First-principles data

Crystal  Space group  System  Functional  Remark  Result
tetragonal Li$_3$La$_4$Bi$_8$  P$\bar{4}$m2, tetragonal  (114) face  r2SCAN+rVV10  -  surface energy 0.80 J m-2
tetragonal NaGdO$_2$  I4$_1$/amd, tetragonal  -  HSE06 hybrid DFT  -  theoretical bandgap 5.41 eV
rhombohedral Li$_{24}$Nb$_7$AsO$_{32}$  R3m, rhombohedral  -  HSE06 hybrid DFT  -  average volume per atom 9.1 Å³ per atom
monoclinic Ca$_5$Si$_2$N$_6$  C2/m, monoclinic  (11$\bar{2}$) face  r2SCAN meta-GGA  -  ionization potential (IP) 2.79 eV
rhombohedral Cs$_6$SBr$_4$  R$\bar{3}$c, rhombohedral  -  r2SCAN+rVV10  -  modulus of rigidity 7 GPa; elastic modulus 16 GPa
metamunirite (NaVO$_3$)  -  -  r2SCAN+rVV10  -  self-trapping energy E$_{ST}$ for electrons 0.55 eV; self-trapped electron level depth 1.34 eV; E$_{CBM}$ − E$_{level}$ for an electron self-trapped on vanadium 1.34 eV
rhombohedral MgCrTi(PO$_4$)$_3$  R3c, rhombohedral  (11$\bar{2}$0) face  r2SCAN+U  perhaps lowered by a distortion  surface energy 1.24 J m-2
tetragonal TiW$_7$  P4/mmm, tetragonal  (312) face  r2SCAN meta-GGA  -  surface energy 3.66 J m-2
chalcopyrite CdSnP$_2$  -  -  r2SCAN meta-GGA  -  modulus of rigidity 32 GPa; elastic modulus 81 GPa
tetragonal Ga$_2$TeSe$_2$  I4$_1$md, tetragonal  (101) face  r2SCAN meta-GGA  may be polar  surface energy 0.47 J m-2
CsSmZnTe3  Cmcm  (010) surface  r2SCAN+rVV10  4f levels left out  ionization potential (IP) 3.01 eV
Ag2CdSiTe3S  Cm  -  r2SCAN meta-GGA  -  theoretical bandgap 0.68 eV
cubic MgZn$_3$S$_4$  P$\bar{4}$3m, cubic  In$_{\mathrm{Mg}}$ center  r2SCAN, against HSE06's band edges  -  donor transition level below the conduction band minimum 0.59 eV; distance of the deepest charge transition level from the closer band edge 0.59 eV
rhombohedral Li$_3$NdTe$_3$  R$\bar{3}$, rhombohedral  -  r2SCAN+rVV10  -  average volume per atom 28.6 Å³ per atom
PrNiSi2  Cmcm  (101) surface, no spin  DFT (PBEsol)  -  surface energy 1.67 J m-2
trigonal Mg$_3$Nb$_6$O$_{11}$  P$\bar{3}$m1, trigonal  -  DD-r2SCANH with spin-orbit coupling  -  theoretical bandgap 1.44 eV
monoclinic Sc$_5$Te$_8$  C2/m, monoclinic  (11$\bar{1}$) face  r2SCAN meta-GGA  -  surface energy 0.35 J m-2
Ti3NbC4  Cmmm  -  r2SCAN meta-GGA  -  magnetic moment 0.00 μB/atom
tetragonal Ag$_3$SbS$_4$  I$\bar{4}$2m, tetragonal  (001) face  r2SCAN meta-GGA  -  surface energy 0.25 J m-2
hexagonal HoGa$_2$  P6/mmm, hexagonal  -  r2SCAN meta-GGA  -  E$_f$ -0.75 eV/atom
trigonal BiSb$_2$Te$_3$  P$\bar{3}$m1, trigonal  -  r2SCAN+D4  -  modulus of rigidity 19 GPa; elastic modulus 48 GPa
tetragonal KLiMgSe$_2$  I$\bar{4}$m2, tetragonal  neutral V$_{\mathrm{Se}}$ center, Se-rich growth conditions  HSE06 hybrid DFT  -  formation enthalpy 4.14 eV
monoclinic ZrSnO$_4$  P2/c, monoclinic  -  r2SCAN meta-GGA  -  energy gain upon hole self-trapping 0.729 eV; separation between the STH level and the top of the valence band 1.94 eV
Y17InIr6O36  P1  -  r2SCANh  -  theoretical bandgap 3.30 eV
AgMg2GaTe4  I-42m  Ca on Ga's site  r2SCAN+rVV10, against HSE06's band edges  -  donor transition level below the conduction band minimum 1.76 eV; acceptor energy level E$_A$ measured from the top of the valence band 0.42 eV; distance of the deepest charge transition level from the closer band edge 0.42 eV
triclinic Al$_{17}$O$_{21}$N$_3$  P1, triclinic  Cd$_{\mathrm{Al}}$ center  r2SCAN, against HSE06's band edges  -  acceptor energy level E$_A$ measured from the top of the valence band 1.67 eV; distance of the deepest charge transition level from the closer band edge 1.67 eV; defect-related photoluminescence (PL) peak energy 3.01 eV; classical barrier for nonradiative carrier capture 1.89 eV
monoclinic Cu$_2$HfSe$_3$  C2/m, monoclinic  -  DD-r2SCANH with spin-orbit coupling  -  minimum direct energy gap less the fundamental gap with the dielectric-dependent hybrid DD-r²SCANH 0.19 eV
monoclinic NiSiO$_3$  C2/c, monoclinic  neutral V$_{\mathrm{O}}$ center  r2SCAN+U  -  vacancy-induced change in total magnetic moment 0.00 μB
monoclinic AgZn$_2$O(BO$_3$)  P2$_1$/c, monoclinic  -  r2SCAN meta-GGA  -  magnetic moment 0.00 μB/atom
monoclinic RbCuTe$_3$  P2$_1$/c, monoclinic  -  r2SCAN+rVV10  -  density 5.20 g/cm3; decomposition energy (negative if stable) 97 meV atom⁻¹; cohesion energy 2.88 eV/atom
monoclinic CeNiPtGe$_2$  P2$_1$/m, monoclinic  -  r2SCAN meta-GGA  -  largest atomic magnetic moment 0.89 μB; μ_0M_s 0.00 T; absolute DOS spin polarization at E$_F$ 0.00 %; energy advantage of parallel spin alignment over the best alternative arrangement -9 meV per magnetic atom
monoclinic Cd$_2$Sn$_2$SbP$_3$  C2, monoclinic  -  r2SCAN+rVV10  -  modulus of rigidity 27 GPa; elastic modulus 71 GPa